Computed values

Q: What does HISS give for IrPTe(010) [Pca2$_1$] (film 6.1 angstroms in thickness)?
A: The theoretical minimum direct energy gap is 1.928 eV.

Q: What does HSE give for a film, in (10$\bar{1}$0) orientation, of V$_2$Ti (about 13 Å thick, with tantalum in place of the outermost vanadium)?
A: The density of states N(E) averaged over approximately E$_F$ ± 0.2 eV is 1.081 states/eV per atom.

Task: estimate the SevenNet-l3i5 (machine-learned potential) result for PbSnSr$_2$H$_{12}$ [R$\bar{3}$].
Answer: ΔE$_f$ 0.15 eV atom⁻¹

Task: estimate the MS1 result for Bi$_2$Se$_3$O$_{10}$ [C2/c] (remark: doubtful: it includes the strain energy of another functional's geometry).
Answer: ΔE$_f$ -0.97 eV atom⁻¹

Q: What does r²SCAN give for Rh$_2$TaMg(100) [I4/mmm] (film 4.2 angstroms in thickness)?
A: The surface energy is 1.87 J/m2.

Q: What does GGA-PBEsol give for a film, in (110) orientation, of Cu$_2$RuY$_8$ (approximately 10 Å thick, indexed in the unit cell of the ordered structure)?
A: The theoretical band-gap energy is 0.00 eV.

Q: What does r2SCAN+D3(BJ) give for Cd substituting for In (site 1 of 2) in InGaAs2 [Pmm2] (1 in 6)?
A: The ΔE$_{sub}$ is 0.96 eV.

Task: estimate the MS0 result for a neutral scandium vacancy defect (Vac$_{Sc}$) in Sc$_2$TeSe [P$\bar{6}$m2] (vs. pure elements, 36 atoms/cell) (remark: doubtful: it includes the strain energy of another functional's geometry).
Answer: defect formation energy 0.25 eV

Task: estimate the LAK result for Cu substituting for Co (6-fold site) in YCo5 [P6/mmm] (10% Cu).
Answer: density of states N(E) averaged over approximately E$_F$ ± 0.4 eV 0.827 states/eV per atom, spin polarization near E$_F$ -63.72 %, net spin magnetic moment per cell 13.97 μB and highest spin magnetic moment among all atomic sites 1.828 μB

Q: What does BLYP give for S substituting for Se (3-fold site) in a sheet of Bi2Se2Te (25% S) (remark: doubtful)?
A: The ionisation energy is 5.11 eV.

Q: What does HSE give for a neutral aluminum vacancy defect (Vac$_{Al}$) (site 1 of 3) in Al$_5$GaSb$_6$ [R3] (48-atom supercell) (remark: doubtful: the k-mesh, or the interpolation on it, may be too coarse)?
A: The theoretical largest spacing between adjacent energy levels near the Fermi level is 0.999 eV.

Task: estimate the GGA-PBEsol result for the (100) surface of WPd2 [Immm] (4.1 Å film).
Answer: work function 4.85 eV

Task: estimate the WC result for a neutral Lu vacancy in LuB2C [Pbam] (32-atom cell).
Answer: density of states N(E) averaged over approximately E$_F$ ± 0.4 eV 0.182 states/eV per atom

Task: estimate the r²SCAN result for AlGa$_2$PAs$_2$ [Imm2] (remark: doubtful).
Answer: m$_e$* 0.36 m0

Task: estimate the GGA-PBEsol result for a film, in (10$\bar{1}$0) orientation, of AlAg$_5$ (thickness ≈ 9 Å, indexed as {11-20} in the underlying hexagonal cell, Au substituted for the outermost Ag).
Answer: work function 4.98 eV

Q: What does GGA-PBEsol give for Pd$_2$YMg(110) [P4/mmm] (film 9.5 angstroms in thickness)?
A: The surface energy is 1.10 J/m2.